initially bare GaAs(110) surface at HF coverage of 8.9 nm⁻², in-plane supercell area: 1.35 nm2
functional: r2SCAN+rVV10
remark: from a provisional projection
mean ICOHP of the intact back bonds to As before the modification (surface Ga bonded to 1 F of the added atoms): -5.45 eV
mean ICOHP of the intact back bonds to As after the modification (surface Ga bonded to 1 F of the added atoms): -5.22 eV